DFT (r2SCAN) run on Li2Nb3Ga7O2 (space group P2/c), non-spin-polarized finished: volume per atom = 13.6 Å³/atom
DFT (r2SCAN) run on Ti19AsS36 (space group P-3m1) finished: volume per atom = 19.5 Å³/atom